{"formula": "amorphous Si3N4 with 4.3 NH2 and 4.3 NH per 100 Å² of surface", "case": "Mo(CO)6 adsorbed on a full inhibitor layer of benzotriazole (bound by benzotriazole + NH2* → C6H4N3* + NH3; 3.4 per nm²), less one molecule per cell,, 1.16 nm² surface unit cell", "xc": "ωB97M-V//r2SCAN+rVV10", "remark": "not checked against measurements; one patch of a glass that a learned potential made; the slab has a lower form", "E_ads of the molecule (negative = bound) [eV]": -0.78}
{"formula": "gas-phase dissociative ionization e⁻ + SiH2(NHtBu)2 → SiH(NHtBu)2⁺ + H + 2 e⁻", "xc": "r2SCAN-D4//ωB97X-D3(BJ)", "remark": "not checked against measurements", "thermodynamic energy threshold E_thr at 0 K [eV]": 9.04}
{"formula": "wurtzite ZnO", "case": "nitrogen dopant on an oxygen site, charge state -1, free-carrier scattering neglected, directionally averaged", "xc": "r2SCAN + T-matrix and Boltzmann transport", "remark": "this method missed its lab check on dopants that give free carriers; the defect's scattering is probably a little low", "defect concentration for a 10% reduction in lattice thermal conductivity at 300 K [cm^-3]": 1.9e+20}
{"formula": "hydrogenated amorphous silicon carbonitride (SiCN:H) with 21% H (modelled as Si46N32C26H28)", "case": "one CO molecule", "xc": "transition-state theory on PBE0-D3(BJ) on r2SCAN+rVV10 geometries", "remark": "not checked against measurements; the glass is a bond-switching model; for the intact gas, which may also react with the glass; may be too low, as a cell with no path isn't counted; uncertain by an order of magnitude or more; a real film may be far more permeable; in some cells the gas reacts beyond the saddle", "log10 of the permeability coefficient in mol/(m·s·Pa) at infinite dilution and 25 °C, median over 3 simulation cells": -38.0, "log10 of the permeability coefficient in mol/(m·s·Pa) at infinite dilution and 200 °C, median over 3 simulation cells": -29.9, "log10 of the permeability coefficient in mol/(m·s·Pa) at infinite dilution and 400 °C, median over 3 simulation cells": -25.7}
{"formula": "NbSi2", "sg": "P6222", "case": "free-standing 0.84 nm diameter [2-1-10] nanowire, 18 atoms per repeat, as Nb6Si12", "xc": "RPBE on rescaled r2SCAN geometries", "remark": "this method missed its lab check on elements' work functions; partly reconstructed from the ideal cut", "Φ [eV]": 4.44}
{"formula": "amorphous In-Ga-Zn oxide (In:Ga:Zn = 1:4:1)", "case": "Ga atom (neighbours O at 1.83, 1.85 and 1.86 Å; H at 1.70 Å; nearest metal Ga at 2.99 Å; 1.7 Å from the defect) at an O vacancy holding one H (charge +1; as H on metal; the missing O was bonded to 1 In and 2 Ga; nearest metals Ga at 1.7 Å, Ga at 1.9 Å, In at 2.2 Å, Ga at 3.4 Å and In at 3.4 Å)", "xc": "LAK on r2SCAN geometries", "remark": "such values missed their lab check; a learned potential made the glass", "⁷¹Ga quadrupole coupling constant (C_Q) [MHz]": -25.8, "asymmetry ηQ of the quadrupole coupling tensor": 0.69}
{"formula": "a-TiO2 slab with 4.1 surface OH per nm²", "case": "reaction OH* + BuSH → SBu* + H2O (BuSH = butanethiol), supercell area 1.46 nm², p_gas = 10 Pa", "xc": "transition-state theory on ωB97M-V//r2SCAN+rVV10", "remark": "r2SCAN+rVV10 missed its lab check on sticking probabilities; one patch of a glass that a learned potential made", "log10 of the site-normalised net rate (s⁻¹) at 150 °C, parallel reactions not considered": 1.3, "log10 of the site-normalised net rate (s⁻¹) at 250 °C, parallel reactions not considered": 1.5, "log10 of the site-normalised net rate (s⁻¹) at 350 °C, parallel reactions not considered": 1.6, "log10 of the site-normalised net rate (s⁻¹) at 450 °C, parallel reactions not considered": 1.6}
{"formula": "ZrO2:Y (Pca2₁, 6.25% cation-site substitution, 1.56% of O sites vacant for charge balance)", "case": "(111) layer biaxially strained by -1%, one Zr30Y2O63 quasirandom cell, no configurational averaging", "xc": "r2SCAN+rVV10", "remark": "not checked against measurements", "direction-averaged clamped-strain static permittivity": 24.5, "out-of-plane static dielectric constant at fixed strain": 24.7, "mean optical dielectric constant": 4.97, "static dielectric constant along the long a axis at fixed strain": 20.6, "clamped static relative permittivity along b": 25.4, "clamped static relative permittivity along the polar axis c": 27.6}
{"formula": "ZrN", "sg": "#225", "case": "freestanding 1.72-nm-thick (111)-oriented thin film, 13-layer slab, Zr-terminated on both sides", "xc": "r2SCAN", "remark": "this method missed its lab check on elements' work functions; magnetic here, unlike the bulk, perhaps spuriously", "Φ [eV]": 4.25}
{"formula": "wurtzite AlN with Zn on 8.33% of the cation sites and Ti on 8.33% of the cation sites", "case": "(0001) film at +2% biaxial strain, one quasi-random Al40Zn4Ti4N48 cell", "xc": "PBEsol", "remark": "not checked against measurements", "a-axis lattice constant [Å]": 3.207, "lattice parameter c [Å]": 4.912}
{"formula": "2×1-reconstructed Si(100) slab with both atoms of every dimer singly H-terminated", "case": "C atom (in C6H18N3Zr; bonded to 3 H and N; one of 6 alike) of the adsorbed product of the step Si-H* + Zr(NMe2)4 → Si-Zr(NMe2)3* + HNMe2, adsorbed at a surface density of 0.85 × 10¹⁴ per cm²", "xc": "r2SCAN+rVV10", "remark": "the product may have lower forms", "distance from C to its nearest bonded H neighbour [Å]": 1.09, "max. C-H bond distance [Å]": 1.10, "bond length d(C-N) [Å]": 1.44, "perpendicular height above the outermost heavy atom of the adsorbate-free substrate [Å]": 4.8}
{"formula": "O-covered Ir(111) (0.25 ML, fcc sites, 2×2)", "case": "F atom (bonded to Ir of the surface) of reacted hexafluorobutadiene (split into F (on Ir) and C4F5 (on Ir and O)), adsorbed at a surface density of 0.98 × 10¹⁴ per cm²", "xc": "RPBE ΔSCF on r2SCAN+rVV10 geometries", "remark": "its lab check passed, but had no case like this; other products may be lower", "F 1s core-electron binding energy (CEBE) from EF on a scale anchored to one measured line [eV]": 682.15}